Q: What does r2SCAN meta-GGA give for CsCl-type TlI?
A: The density is 7.19 g/cc, the decomposition energy ΔEd (compound minus competing phases) is 20 meV/atom and the cohesive energy is 2.41 eV/atom.
Measurements on it find a density of 7.45 g/cm³ (cubic, calculated from unit cell) and a cohesive energy of 98.9 kcal/mol (CsCl type).

Q: What does r²SCAN+rVV10 give for rhombohedral Co3TeO6 (R3, rhombohedral)?
A: The formation energy from the elements is -1.20 eV/atom.